At the DFT (r2SCAN) level, Ba5Au4In (space group P4/mmm) shows an absorption of a small sphere in water (400 to 700 nm) of 38 μm²/μm³ and an absorption of a small sphere in water (700 to 1350 nm) of 11 μm²/μm³.